DFT results

r²SCAN gives interstitial H next to interstitial H in Cu2O [Pn-3m] (charge 0) (remark: such values missed their lab check, which had only other elements) a Cu 2p binding energy shift relative to defect-free bulk in the initial-state approximation (single atom 3.4 Å from the defect centre) of -0.02 eV, a Cu 2p binding energy shift relative to defect-free bulk in the initial-state approximation (single atom 3.5 Å from the defect centre) of -0.03 eV, an initial-state E$_{B}$(defective) − E$_{B}$(pristine) for Cu 2p, averaged over 2 atoms 3.6 Å from the defect center of -0.03 eV, a Cu 2p binding energy shift relative to defect-free bulk in the initial-state approximation (single atom 3.8 Å from the defect centre) of -0.22 eV, a Cu 2p binding energy shift relative to defect-free bulk in the initial-state approximation (single atom 4.1 Å from the defect centre) of -0.21 eV and a Cu 2p binding energy shift relative to defect-free bulk in the initial-state approximation (single atom 5.4 Å from the defect centre) of 0.14 eV.